Calculated properties

| Crystal | Symmetry | Case | Method | Remark | Result |
|---|---|---|---|---|---|
| TiBr2I | Ama2, no. 40 | neutral antisite Ti on the I sublattice, 32-atom cell, from the pure elements | r²SCAN+D3(BJ) | doubtful: it includes the strain energy of another functional's geometry | formation energy 2.66 eV |
| Y2Cu3AlGa | Cm | - | PBEsol | - | bulk modulus 92 GPa |
| V₆MnIn | Pm3̄ | zinc at the manganese position (Zn_Mn), 1 in 4 | HSE06 | - | substitution energy -1.91 eV |
| A15 V3Au | Pm-3n | - | HSEsol | - | density of states within about 0.4 eV of the Fermi level 0.846 states/eV per atom |
| Mg₆Pd₂Zn | P3̄m1 | - | PBEsol | - | formation energy -0.34 eV per atom |
| Ti₄InSbN₂ | P6̄m2 | - | MACE-MPA-0 (machine-learned potential) | - | elastic constant C44 77.06 GPa; Poisson's ratio (Hill average) 0.277; longitudinal speed of sound in a polycrystal 6.314 km/s; transverse speed of sound in a polycrystal 3.507 km/s; elastic Debye temperature 476.8 K |
| In₄GaAsSb₄ | R3m | (112̄0) facet, 9.0 Å film | PBEsol | - | ionization energy 4.65 eV |
| LaYAuZn | F4̄3m | neutral gold on the zinc site (Au_Zn), 32-atom cell, from the pure elements | optPBE-vdW | - | formation energy -1.11 eV |
| PtPdSi | P4/nmm | - | MS-B86bl | - | density of states within about 0.4 eV of the Fermi level 0.232 states/eV per atom |
| Ti₄CoAl₃ | Cm | - | HSE06 | - | density of states within about 0.2 eV of the Fermi level 0.534 states/eV per atom |
| Sc₄Pd₂AgIn | R3̄m | - | PBEsol | - | calculated band gap 0.00 eV |
| Mg₃PdAl₃Ge₂ | P6̄2m | (101̄0) facet, 5.8 Å film | LDA | doubtful: it includes the strain energy of another functional's geometry | surface energy 1.13 J/m² |